We ran LC-ωPBE-D3(BJ)/SMD//B3LYP-D4 with no outer waters on the aqueous conversion of [WO(C2HO4)(C2O4)2(H2O)]⁻ (pentagonal bipyramidal, singlet, ligand bound by 5 carboxyl O, protonated at carboxyl O) to [WO2(C2HO4)(C2H2O4)(C2O4)]⁻ (octahedral, singlet, ligand bound by 4 carboxyl O, protonated at carboxyl O ×3) (balanced by liquid water; ligand, in any protonation state: oxalate) (remark: not checked against measurements) and found that its standard Gibbs free energy change at 25 °C is -5.6 kJ mol⁻¹.
When the aqueous conversion of [Hf(C3H2O4)(OH)(H2O)5]⁺ (square antiprismatic, singlet, ligand bound by 2 carboxyl O) to [Hf(C3H2O4)(OH)(H2O)4]⁺ (pentagonal bipyramidal, singlet, ligand bound by 2 carboxyl O) (balanced by liquid water; ligand, in any protonation state: malonate) is calculated with LC-ωPBE-D3(BJ)/SMD//B3LYP-D4 with no outer waters (remark: not checked against measurements), the standard Gibbs free energy change at 25 °C is -21.7 kJ mol⁻¹.